DFT results

We ran r²SCAN on P on C's site with added H near the interface of SiO2 on the polar faces of 4H-SiC (3.8 Å into the 4H-SiC from interface 1, the Si face, (0001), of 4H-SiC against SiO2) (remark: one site in one model; shallow levels aren't counted; the passivant doesn't stay bonded at the defect) and found that its favoured charge state with the Fermi energy at the 4H-SiC VBM is 2 e and its stable charge q for a Fermi energy at the 4H-SiC conduction-band edge is 0.00 e.